Computed values

- ErNiBi in F-43m, on the lattice of ScNiBi: LDA ⟨vF⟩ 0.328 10⁵ m/s, largest local spin magnetic moment μ_spin 2.700 Bohr magnetons